Simulation summary

According to r2SCAN+rVV10, Sc,P co-doped antipolar orthorhombic Pbca Hf₀.₅Zr₀.₅O₂ with 6.25% Sc and 6.25% P on the cation sites (zero pressure, one Hf₁₄Zr₁₄Sc₂P₂O₆₄ SQS) has a crystal volume per cation-sublattice site of 33.32 Å^3.
According to RPBE, atomic N/IrO₂(110), clean surface (coverage 0.83 per nm², reacted: NO (with O from the surface, on Ir)) (remark: the same calculation in r2SCAN+rVV10 missed its lab check; the thin slab distorts; other products may be lower) has an E_ads for reactive adsorption from the gas phase (negative if exothermic) of -4.52 eV.
At the r2SCAN with HSE06 band edges + a polaron self-interaction correction level, Ag at the B position (AgB) in zinc-blende BN (remark: such peaks were too low in GaN) shows an Eem (radiative e⁻ capture, initial charge -1) of 1.34 eV.
At the RPBE on r2SCAN geometries level, La at the Zr position (LaZr) in ZrB₂ (P6/mmm) (remark: not checked against measurements; may not be converged with the cell's size) shows a heat of solution of lanthanum (references: bulk La and bulk Zr) of 4.06 eV.